{"formula": "Fm-3m Au(111) on Fm-3m NdSe(100)", "xc": "r2SCAN+rVV10", "work of separation [J/m²]": 1.96, "shortest distance across [Å]": 2.87, "contact potential [eV]": 2.77}
{"formula": "trigonal La2O3(0001)/tetragonal MgF2(110)", "xc": "r2SCAN+rVV10 with HSE06 band edges", "valence offset (film less substrate) [eV]": 4.37, "conduction offset (film less substrate) [eV]": 0.00895}
{"formula": "orthorhombic Ca2GeO4(100) covered by cubic ScSe(100), coincidence cell 2", "xc": "r2SCAN+rVV10", "remark": "this method failed a lab check: work of separation", "work of separation [J/m²]": 0.744}
{"formula": "orthorhombic PtO2(010) covered by cubic Cu(110)", "xc": "r2SCAN+rVV10", "shortest distance across [Å]": 1.92, "interface dipole [eV]": -3.00}